{"formula": "NiCl₂/AlCl₃/H₂ thermal ALD of NiAl (dosed in that order) on Al/Ni-terminated NiAl(110)", "case": "doses: 10 Pa for 2 s then 100 Pa for 10 s then 100 Pa for 10 s, with 5 s purges", "xc": "a mean-field microkinetic model on optB88-vdW//rev-vdW-DF2 (worse than guessing on published processes)", "remark": "this model missed its lab check; growth from the precursor alone may be false; self-limited growth, off the film's composition; not yet steady", "net Al GPC at 200 °C [atoms/nm²]": 0.00, "net Ni GPC at 200 °C [atoms/nm²]": 0.52}